Calculated properties

Q: What does RPBE//r²SCAN+rVV10 give for the removal of one surface atom as MoF5(g) on initially clean Mo(110) after adsorption of 21.5 F atoms per nm² (0.84 nm² surface cell) (remark: not checked against measurements; a rebuilt layer, which a real surface needn't reach; an upper bound)?
A: The ΔE_removal at the most favorable site found, with any ligands drawn from the surface is -0.08 eV.

Q: What does r²SCAN+rVV10 give for wurtzite AlN with Y on 33.3% of the cation sites ((0001) film at -2% biaxial strain, one quasi-random Al32Y16N48 cell) (remark: this method missed its lab check)?
A: The optical dielectric constant normal to the c-axis is 5.19 and the electronic contribution-only relative permittivity ε_∞,33, 3 ∥ c is 5.26.

Q: What does r²SCAN+rVV10 + harmonic transition-state theory on rescaled r²SCAN geometries and vibrations give for interstitial N (N_{i}) diffusion in V (space group Im-3m, No. 229) (remark: the same calculation in r2SCAN missed its lab check on diffusivities; run without spin, though r2SCAN would give the crystal moments)?
A: The log10 of the diffusion coefficient in m²/s at 100 °C is -26.9, the log10 of the diffusion coefficient in m²/s at 400 °C is -17.9, the log10 of the diffusion coefficient in m²/s at 800 °C is -13.7, the activation energy for diffusion from the Arrhenius slope at 400 °C is 1.50 eV and the log10 of the diffusion pre-exponential factor D_0 (m²/s) at 400 °C is -6.6.

Q: What does DFT-LDA give for perovskite KTaO3 ((001) film at -2% biaxial strain, space group P4mm, pseudocubic axes a ≤ b, single domain at 0 K and fixed strain) (remark: the same calculation in r2SCAN+rVV10 missed its lab check; the cell is polar, so this may be a frozen ferroelectric's response; the soft mode is very sensitive to the pseudopotentials)?
A: The effective out-of-plane k value over ±1 MV/cm is 37.3, the induced out-of-plane polarisation at a field of 1 MV/cm, in the stiffer sense is 2.77 μC/cm2 and the out-of-plane W_st at 1 MV/cm (stiffer field polarity) is 1.32 J/cm³.

Q: What does rev-vdW-DF2 on r²SCAN+rVV10 geometries give for the reaction P=O + HF → P(F)-OH of one molecule with one P=O bond in phosphosilicate glass with one P to eight Si (modelled as Si32P4O74) (mean over 3 typical bonds) (remark: the same calculation in r2SCAN+rVV10 missed its lab check on reaction energies; the glass is a bond-switching model)?
A: The ΔE_r with respect to the isolated gas molecule and the empty glass host (exothermic if < 0) is 0.08 eV.

Task: estimate the ωB97M-V//ωB97X-D3(BJ) result for the gas-phase dissociative electron attachment e⁻ + SiF2(NMe2) → SiF2⁻ + NMe2 (remark: not checked against measurements).
Answer: thermochemical reaction threshold ΔE(0 K) 1.66 eV

Q: What does r²SCAN+rVV10 give for the vacancy left by removing a top In atom (originally bonded to 6 F) and 3 F on InF3(01-12) slab (1.17 nm² surface cell) (remark: not checked against measurements)?
A: The change in energy once the other metal atoms can change sites is -0.25 eV.

Task: estimate the r²SCAN+rVV10 result for t-phase Hf0.5Zr0.5O2 (space group P42/nmc) with 9.38 cation% Al and 9.38 cation% P (stress-free, Hf13Zr13Al3P3O64 SQS supercell, one configuration) (remark: the tetragonal cell is distorted, and is tetragonal only on average).
Answer: average Z*_Born(Al) 3.39 e, average Z*_Born(Hf) 5.17 e, average Z*_Born(Zr) 5.25 e, average Z*_Born(P) 4.14 e and average Z*_Born(O) -2.47 e

Q: What does HSE06 on r²SCAN geometries give for a Ga atom (neighbours O at 1.86, 1.86 and 1.92 Å; nearest metal Ga at 2.76 Å; 2.95 Å from the defect) with the most spin in its sphere at an O vacancy holding one H (charge 0; as H on metal; the missing O was bonded to 3 Ga; nearest metals Ga at 1.9 Å, Ga at 2.0 Å, Ga at 3.0 Å, Ga at 3.0 Å and Ga at 3.0 Å) in amorphous Ga2O3 (remark: a learned potential made the glass; this form is never the stable one in HSE06)?
A: The spin-up minus spin-down s-electron count in the atomic PAW sphere is 0.178 electrons, the p contribution to the atom's net spin in its projector augmented-wave (PAW) sphere is 0.116 electrons and the local d spin magnetization in the PAW sphere is 0.008 electrons.

Task: estimate the HSE06-D3(BJ)//r²SCAN+rVV10 result for the reaction PH3(g) → PH2* + H* (dissociative adsorption) at two bonded surface atoms (bare Ge and bare Ge) on otherwise H-saturated Ge(110) (1.36 nm² surface cell) (remark: not checked against measurements).
Answer: precursor-state adsorption energy before reaction (negative = bound) -1.02 eV and reaction energy ΔE, separated reactants → product -1.76 eV

Q: What does r²SCAN ΔSCF give for a Zn atom (with a share of the trapped electrons; neighbours O at 1.96, 2.01 and 2.10 Å; nearest metal In at 2.75 Å; 1.94 Å from the defect) at an O vacancy holding one H (charge -1; as H on metal; the missing O was bonded to 2 In and 2 Zn; nearest metals In at 1.7 Å, Zn at 1.9 Å, Zn at 2.0 Å, Zn at 2.6 Å and Zn at 3.3 Å) in amorphous phase of In-Ga-Zn-O with 1:1:2 cation stoichiometry (remark: not checked against measurements; a learned potential made the glass; it may ionize in a larger cell; metals trap two of the electrons, and in HSE06 such forms are almost never as stable as charge +1; includes a lasting rearrangement of the glass; without the cell's charged background, about 0.2 eV higher per unit of positive charge)?
A: The E_B(Zn 2p) − ⟨E_B(Zn 2p, defect-free film)⟩ is -0.21 eV.

Q: What does r²SCAN-D4//ωB97X-D3(BJ) give for dissociative electron attachment to gas-phase HfCl3(NiPr2) yielding HfCl2(NiPr2)⁻ + Cl (remark: not checked against measurements)?
A: The thermochemical reaction threshold ΔE(0 K) is 4.76 eV.

Q: What does optB88-vdW//rev-vdW-DF2 give for cyclo[CH(SiI3)CHCHCHCH] adsorbate on the Si-terminated (111) surface of NiSi2 (remark: the same calculation in rev-vdW-DF2 missed its lab check)?
A: The adsorption energy E_ads (negative = bound) is -1.80 eV and the formation energy w.r.t. HI(g) + SiH4(g) + CH4(g) + H2(g) is 1.91 eV.

Q: What does CCSD(T)//ωB97X-D3(BJ) give for the gas-phase dissociative ionization e⁻ + Mg(tBu)Cl → MgCl + tBu⁺ + 2 e⁻ (remark: not checked against measurements)?
A: The thermochemical reaction threshold ΔE(0 K) is 8.95 eV.

Q: What does hybrid DFT (HSE06) give for interstitial H near the interface of Si0.5Ge0.5 strained to Si(001) (4.1 Å into Si, measured from interface 1, 2 Si bonds (q = +1), 1 Si bonds (q = -1)) (remark: one site in one model)?
A: The net spin moment, q = 0 is 1 μ_B, the d_min of the H atom (bond to Si, q = 0) is 1.626 Å, the IAO-based partial atomic charge on H at total charge 0 is -0.11 e and the Hirshfeld spin moment of the Si atom carrying the most spin, charge state 0 is 0.17 μ_B.

Q: What does DFT (r2SCAN) give for Sn on Hf's site next to interstitial N in monoclinic HfO2 (space group P21/c) (charge +1, C1 symmetry, atom: the defect's N, with 2 O and 2 Hf as neighbours)?
A: The largest principal self-force constant with all other atoms frozen is 26.8 eV/Å², the middle eigenvalue of the on-site force-constant matrix with all other atoms held fixed is 17.6 eV/Å² and the smallest eigenvalue of the on-site force-constant matrix with all other atoms held fixed is 13.4 eV/Å².

Q: What does B2GP-PLYP-D3(BJ)//ωB97X-D3(BJ) give for the gas-phase dissociative ionization e⁻ + TaClBr → TaBr + Cl⁺ + 2 e⁻ (remark: not checked against measurements; includes a large, rough spin-orbit shift; a ground state's spin is unsure; spin-contaminated)?
A: The thermochemical reaction threshold ΔE(0 K) is 18.07 eV.

Task: estimate the DFT (r2SCAN) result for interstitial Cl in amorphous In-Ga-Zn oxide (In:Ga:Zn = 2:1:1) (charge -1, as a chloride ion, with Cl bonded to In at 2.62 Å, In at 2.65 Å, In at 2.77 Å, In at 2.96 Å, In at 2.97 Å) (remark: a learned potential made the glass).
Answer: highest harmonic frequency from a partial Hessian of the defect atoms only 294 cm^-1 and Bader partial charge on that chlorine -0.70 e

Task: estimate the r²SCAN+rVV10//rev-vdW-DF2 result for an adlayer of atomic N on Mo/N-terminated β-Mo2N(001) (surface cell area 1.08 nm²) (remark: not checked against measurements).
Answer: mean formation energy per adsorbate at 16.7 per nm², against N2(g) -0.39 eV

Q: What does PBE0-D3(BJ)/SMD//B3LYP-D4 with no outer waters give for the aqueous conversion of [Ni(C2H4O7P2)(H2O)4]²⁻ (octahedral, triplet, ligand bound by 2 phosphoryl O, protonated at alcohol O) to [Ni(C2H4O7P2)(H2O)3]²⁻ (square pyramidal, triplet, ligand bound by 2 phosphoryl O, protonated at alcohol O) (balanced by liquid water; ligand, in any protonation state: 1-hydroxyethane-1,1-diphosphonate) (remark: not checked against measurements)?
A: The ΔG° at 25 °C is 14.6 kJ/mol.

Q: What does r²SCAN+rVV10 give for the reaction H2Se(g) → SeH* + H* (dissociative adsorption) at the two atoms of one dimer (bare Si and bare Si) on H/Si(001)-(2×1), H-covered everywhere but the reaction site (2.36 nm² surface cell)?
A: The ΔZPE_ads before reaction is 0.07 eV and the zero-point energy correction to the reaction energy from the separated reactants to the product is 0.08 eV.

Q: What does hybrid DFT (HSE06) give for a complex of C substituting for N and Ge substituting for Si in beta-Si3N4 (space group P63/m, No. 176) (charge 0, spin 1/2, on the N site with 3 Si at a mean 1.73 Å, about Cs symmetry, nucleus: Si with 3 N at 1.73 Å and 1 C at 1.80 Å, 1.8 Å from the atom with the most spin, mean of 2 alike) (remark: the isotropic part lacks core polarization)?
A: The weakest principal silicon-29 hyperfine coupling is 35.0 MHz, the intermediate-magnitude principal value of the ²⁹Si hyperfine tensor is 38.0 MHz and the ²⁹Si A-tensor eigenvalue of greatest magnitude is 39.7 MHz.

Q: What does rev-vdW-DF2 give for 1/2 Mo2(O2CCF3)4(s) → MoC4F6O4(g) (molecular solid, P-1, 1 f.u. per primitive cell) (remark: this method missed its lab check on differences between like compounds; this functional's sublimation energies depend on the pseudopotentials)?
A: The static sublimation energy without vibrational contributions is 411.8 kJ/mol and the enthalpy of sublimation at 298 K is 403.9 kJ/mol.

Task: estimate the HISS result for an O vacancy near the interface of amorphous Al2O3 on amorphous In3GaZn2O8 (2.6 Å into the amorphous In3GaZn2O8 from interface 1) (remark: one site in one model; a metastable level in HSE06; the glass itself may hold the carrier; the defect moves or rebonds away from this site; a lower structure may be missing; the same calculation in HSE06 missed its lab check).
Answer: E_t − E_v (+2/+1), a-In3GaZn2O8 2.74 eV